Simulation summary

1. TiN(100) (clean surface), reaction RuO4 → RuO3* + O* at a full inhibitor layer of N,N-dimethylaniline (bound by PhNMe2 → C8H10N* + ½ H2; 2.2 per nm²), less one molecule per cell,, A = 1.78 nm², P = 10 Pa: transition-state theory on optB88-vdW//r2SCAN+rVV10 (remark: not checked against measurements; from a constrained structure, not a true saddle; its electronic state is in doubt; with estimated vibrations) log10 of the reaction probability per collision (250 °C) 0.0
2. Co(0001) (clean surface), reaction Ru(EtCp)2 → C14H17Ru* + H* (by C-H scission; Ru(EtCp)2 = bis(ethylcyclopentadienyl)ruthenium) at a full inhibitor layer of bis(dimethylamino)dimethylsilane (bound by SiMe2(NMe2)2 → SiC6H17N2* + ½ H2; 0.7 per nm²), A = 1.47 nm², P = 10 Pa: transition-state theory on r2SCAN+rVV10 (remark: not checked against measurements; the inhibitors move aside, over an unknown barrier; with estimated vibrations) log10 of the reaction probability per collision (250 °C) 0.0